Calculated properties

Calculations on CaFeRuSiP (Imm2) with PET-OMat-S (machine-learned potential) yield an energy of mixing from CaFe2SiP and CaRu2SiP in the I4mm structure of 26.31 meV/atom.